Simulation summary

Within PBEsol ΔSCF on r2SCAN+rVV10 geometries, a C atom (in C4H12NSi; bonded to 3 H and C; one of 3 alike) of the adsorbed product of the step O-H* + SiH2(NHtBu)2 → O-SiH2(NHtBu)* + tBuNH2 on amorphous SiO2 with 4.1 OH per nm² (coverage 0.69 per nm²) (remark: its lab check passed, but had no case like this; one small patch, and a learned potential made the glass; the surface is metastable, as it has a lower form; the product may have lower forms) is found to have a C 1s core ionization energy (relative to the vacuum level of the surface with no adsorbate, calibrated using one experimental peak) of 289.97 eV.